{"formula": "ZnI3Br", "sg": "Fddd, no. 70", "xc": "GGA-PBE", "average volume per atom [Å^3/atom]": 126.8}